First-principles data

formula	space group	system	method	remark	result	experiment
LaAgMo2O8	I-4	Ag-site Zn (ZnAg), on 1 of 4 sublattice sites	LDA	doubtful: it includes the strain energy of another functional's geometry	substitution energy E_sub -0.59 eV	-
Ge2SeTe	Pmc21	sheet, layer count 1	r2SCAN+rVV10	doubtful	CBM depth below vacuum 3.40 eV	-
CaY2Al9	R-3m	neutral Y on the Ca site (YCa), 48-site supercell	GGA-PBEsol	-	near-Fermi-level density of states (DOS, window half-width ≈ 0.4 eV) 0.472 states/eV per atom	-
YScCu2O4	C2/m	-	r²SCAN	-	atomic volume 14.1 A^3/atom	-
Ti2Co3Ni	R-3m	Sc substituting for Ti, 1 in 8	HSE12	-	degree of spin polarisation around EF -7.22 %; total spin magnetic moment of the cell 9.569 μ_B; highest spin moment of any atom 1.998 μ_B	-
BaIn2Te4	P4/nbm	(101) surface, 5.4 Å film	GGA-PBEsol	-	ionization potential 5.12 eV	-
MgZn2WN4	I-42m	(100) surface, 11.7 Å film	HISS	-	ionization potential 6.87 eV	-
Sn2Pt3S2Se8	P3m1	Te substituting for S (next to 3 Pt), 1 in 6	OFR2	-	near-Fermi-level density of states (DOS, window half-width ≈ 0.4 eV) 0.141 states/eV per atom	-
La3TiPd12	P4/mmm	neutral La vacancy (VLa) (site 2 of 2), 32-site supercell	vdW-DF2	-	near-Fermi-level density of states (DOS, window half-width ≈ 0.4 eV) 0.491 states/eV per atom	-
Ni3PtTiSi3	Cmm2	-	SOGGA	doubtful: it includes the strain energy of another functional's geometry	mixing enthalpy with respect to Cmm2 Ni4TiSi3 and Cmm2 Pt4TiSi3 37.16 meV per atom	-
BaAgGa3	I4mm	-	LDA	-	near-Fermi-level density of states (DOS, window half-width ≈ 0.2 eV) 0.431 states/eV per atom	-
Sc3Cu3SiGe2	P-62m	-	GGA-PBEsol	-	elastic stiffness constant C33 217.1 GPa; elastic stiffness constant C44 99.18 GPa; VRH Poisson's ratio 0.226; vL (polycrystal) 6.187 km s⁻¹; shear sound speed (polycrystalline) 3.681 km s⁻¹; elastic Debye temperature θD 487.1 K	-
LiNbO3-type LiTaO3	-	Li-site Re (ReLi), on 1 of 8 sublattice sites	GGA-PBEsol	-	substitution energy E_sub 5.11 eV	-
Pd2AuZn3	P4/mmm	neutral Pd-on-Au antisite, 24-atom cell	r2SCAN+SOC	-	near-Fermi-level density of states (DOS, window half-width ≈ 0.4 eV) 0.292 states/eV per atom	-
CsBr2(110)	I4/mmm	10.3 Å thick	GGA-PBEsol	-	calculated direct gap Eg,dir 2.076 eV	-
Cd7Se6Te	I-4m2	Se-site Cl (ClSe) (site 2 of 3), on 1 of 12 sublattice sites	r²SCAN	doubtful	total spin magnetic moment of the cell 0.366 μ_B; highest spin moment of any atom 0.018 μ_B	-
PbO	Pnma	-	HSE06	-	calculated electronic band gap 2.53 eV	PbO (α-PbO litharge, tetragonal, P4/nmm): band gap = 1.92 eV
Ir4Ni	R-3m	Ni-site Cu (CuNi), on 1 of 7 sublattice sites	MS-B86bl	-	near-Fermi-level density of states (DOS, window half-width ≈ 0.4 eV) 1.028 states/eV per atom	-
Cs4HgP2	R-3m	(11-20) surface, 15.3 Å film	HSE06	-	CBM depth below vacuum 1.59 eV	-
SrCaHf2O6	Imm2	-	HSE06	-	calculated largest energy gap near the Fermi level 5.757 eV; calculated occupied-unoccupied gap 5.757 eV	-
TiVO4(100)	Pmma	7.6 Å thick	LDA	-	calculated electronic band gap 0.00 eV	-
Li4OBr2(100)	I4/mmm	5.8 Å thick	WC	-	ionization potential 5.59 eV	-
La4Au3Ag	Pm	-	r2SCAN+SOC	-	near-Fermi-level density of states (DOS, window half-width ≈ 0.4 eV) 0.822 states/eV per atom	-
L12 MnNi3	Pm-3m	-	r²SCAN	-	a 3.548 Å	a = 3.58 Å (cP4)
Sc10Sn3Sb3	P31m	In substituting for Sb, 1 in 9	GGA-PBEsol	-	near-Fermi-level density of states (DOS, window half-width ≈ 0.4 eV) 0.828 states/eV per atom	-
InGaAlP3	Cc	-	r2SCAN+D3(BJ)	-	direction-averaged hole mass mh (harmonic mean) 0.274 m_e	-
ScPd5In2	I4/mmm	neutral In on the Sc site (InSc), supercell size: 32 atoms, reference: pure elements	MACE-MPA-0 (machine-learned potential)	-	defect formation energy 1.22 eV	-
FrPbCO3F	P-6m2	-	HSE06	-	atomic volume 18.8 A^3/atom	-
SrSnF6	Fm-3m	-	SevenNet-l3i5 (machine-learned potential)	-	softest optical mode frequency at q = 0 (negative if unstable) -53.22 cm-1	-
TiIrGe	P-62m	-	GGA-PBEsol	-	atomic volume 15.0 A^3/atom	-
Cu4Zn2SnGeSe8	Amm2	-	HSE06	-	calculated electronic band gap 0.70 eV	-
RhPd3As8(0001)	R-3	10.4 Å thick	SevenNet-0 (machine-learned potential)	doubtful: the cells may differ in a second way, such as a distortion that only some of them made, so their differences needn't come from the stated change	surface energy 0.74 J/m2	-